WC gives Pt (Fm-3m) a near-Fermi-level density of states (DOS, window half-width ≈ 0.4 eV) of 1.557 states/eV per atom.

DFT-PBEsol gives a cobalt atom occupying a silicon lattice site (next to 1 Si and 3 Sn) in ordered Si₀.₅Sn₀.₅ (P3m1, #156) (1/12 substitution) a near-Fermi-level density of states (DOS, window half-width ≈ 0.4 eV) of 0.314 states/eV per atom.

DFT-PBEsol gives Ti substituting for Zr (site 2 of 2) in Hf2Zr2NbN5 (R3m) (16.7% Ti) a near-Fermi-level density of states (DOS, window half-width ≈ 0.4 eV) of 0.354 states/eV per atom.

DFT-PBEsol predicts that a tin atom occupying an aluminum lattice site in AlMoB (C2/c, #15) (1/10 substitution) has a near-Fermi-level density of states (DOS, window half-width ≈ 0.4 eV) of 0.253 states/eV per atom.

DFT-r2SCAN gives hexagonal close-packed Mg a near-Fermi-level density of states (DOS, window half-width ≈ 0.4 eV) of 0.349 states/eV per atom.

DFT-PBE gives Pt substituting for Cu in Au3Cu (Cmmm) (25% Pt) a near-Fermi-level density of states (DOS, window half-width ≈ 0.4 eV) of 0.304 states/eV per atom.

DFT-PBEsol gives a neutral Ta vacancy in TiTaSi2 (P-6m2) (36-atom cell) a near-Fermi-level density of states (DOS, window half-width ≈ 0.4 eV) of 0.540 states/eV per atom.

SCAN gives Al₁₂NbTa₂Ti (Pmmm, #47) a near-Fermi-level density of states (DOS, window half-width ≈ 0.4 eV) of 0.243 states/eV per atom.

DFT (LDA) gives Mn2CoIrSi2 (Pmc21) a near-Fermi-level density of states (DOS, window half-width ≈ 0.4 eV) of 0.871 states/eV per atom, a spin polarization around the Fermi energy of -7.99 %, a largest on-site spin moment of 2.614 μB and a ΔE_mix vs. Pnma MnCoSi and Pnma MnIrSi of 14.39 meV atom⁻¹.

r²SCAN+D3(BJ) gives Mo₂WNbSe₈ (Pmm2, #25) a near-Fermi-level density of states (DOS, window half-width ≈ 0.4 eV) of 0.255 states/eV per atom.

DFT (LDA) gives an aluminum atom occupying a silicon lattice site (next to 4 Ge) in Sn₂Si₄C₃Ge₃ (Pmm2, #25) (1/8 substitution) a near-Fermi-level density of states (DOS, window half-width ≈ 0.4 eV) of 0.117 states/eV per atom.

DFT-PBE gives InMg₅ (P6̄2m, #189) a near-Fermi-level density of states (DOS, window half-width ≈ 0.4 eV) of 0.346 states/eV per atom.

DFT-PBEsol gives a neutral sulfur-on-selenium antisite defect in ordered CdS₀.₅Se₀.₅ (R3̄m, #166) (periodic cell with 28 atoms) a near-Fermi-level density of states (DOS, window half-width ≈ 0.4 eV) of 0.119 states/eV per atom.

DFT-r2SCAN predicts that a neutral boron interstitial in TiHf₂CN₂ (Imm2, #44) (periodic cell with 30 atoms) has a near-Fermi-level density of states (DOS, window half-width ≈ 0.4 eV) of 0.303 states/eV per atom.

vdW-DF-cx predicts that PdPtTe₂S₂ (Pm, #6) has a near-Fermi-level density of states (DOS, window half-width ≈ 0.4 eV) of 0.360 states/eV per atom.

LAK gives rock salt TaC (Fm3̄m, #225) a near-Fermi-level density of states (DOS, window half-width ≈ 0.4 eV) of 0.289 states/eV per atom.

TPSS gives Al₄PN₂As (Amm2, #38) a near-Fermi-level density of states (DOS, window half-width ≈ 0.4 eV) of 0.119 states/eV per atom.

LDA (VWN) gives hR3-CaSi₂ ((0001) biaxial strain, ε∥ = -1.2%) (remark: doubtful) a near-Fermi-level density of states (DOS, window half-width ≈ 0.4 eV) of 0.230 states/eV per atom.

DFT-r2SCAN gives Ag3Zn3Sn2 (Pmm2) a near-Fermi-level density of states (DOS, window half-width ≈ 0.4 eV) of 0.278 states/eV per atom.

LAK gives PdNi₂CoSi₈ (Pmm2, #25) a near-Fermi-level density of states (DOS, window half-width ≈ 0.4 eV) of 0.176 states/eV per atom.

PW91 predicts that PtSeTe (P3m1) has a near-Fermi-level density of states (DOS, window half-width ≈ 0.4 eV) of 0.320 states/eV per atom.

DFT-r2SCAN predicts that η-MgZn2 (P63/mmc) has a near-Fermi-level density of states (DOS, window half-width ≈ 0.4 eV) of 0.228 states/eV per atom.

DFT-PBEsol predicts that Au substituting for Os in B2 TiOs (Pm-3m) (1 in 16) has a near-Fermi-level density of states (DOS, window half-width ≈ 0.4 eV) of 0.345 states/eV per atom.

DFT-PBE predicts that the neutral molybdenum vacancy (site 2 of 2) in delta-MoN (P6₃mc, #186) (periodic cell with 32 atoms) has a near-Fermi-level density of states (DOS, window half-width ≈ 0.4 eV) of 0.447 states/eV per atom.

DFT (LDA) gives the neutral hafnium vacancy in ordered Hf₀.₅Ti₀.₅N (Pmmn, #59) (periodic cell with 32 atoms) a near-Fermi-level density of states (DOS, window half-width ≈ 0.4 eV) of 0.367 states/eV per atom.

DFT-r2SCAN gives SnC₃Si₈ (Cm, #8) a near-Fermi-level density of states (DOS, window half-width ≈ 0.4 eV) of 0.142 states/eV per atom and a maximum phonon frequency at Γ (simulation cell) of 1026 cm⁻¹.

r²SCAN+rVV10 gives a chlorine atom occupying a sulfur lattice site (next to 3 Mo) in MoTaS₄ (P6̄m2, #187) (25% Cl substitution) a near-Fermi-level density of states (DOS, window half-width ≈ 0.4 eV) of 0.711 states/eV per atom.

PBE+D3(BJ) predicts that a bismuth atom occupying a selenium lattice site in TaSeTe (R3m, #160) (8.33% Bi substitution) has a near-Fermi-level density of states (DOS, window half-width ≈ 0.4 eV) of 0.565 states/eV per atom.

DFT-PBE predicts that a substitutional platinum atom in 3C-Ag (1/27 substitution) (remark: doubtful) has a near-Fermi-level density of states (DOS, window half-width ≈ 0.4 eV) of 0.238 states/eV per atom.

vdW-DF-C09 predicts that a neutral O vacancy (site 1 of 4) in HfNbTi2O8 (Cmm2) (24-atom cell) (remark: doubtful) has a near-Fermi-level density of states (DOS, window half-width ≈ 0.4 eV) of 0.371 states/eV per atom and a spin polarization around the Fermi energy of 34.10 %.

r²SCAN+rVV10 predicts that SnWO5 (Pmma) has a near-Fermi-level density of states (DOS, window half-width ≈ 0.4 eV) of 0.156 states/eV per atom.

DFT-PBE gives an oxygen atom occupying a nitrogen lattice site in Ta₆CN₂ (P3̄1m, #162) (1/6 substitution) a near-Fermi-level density of states (DOS, window half-width ≈ 0.4 eV) of 0.352 states/eV per atom.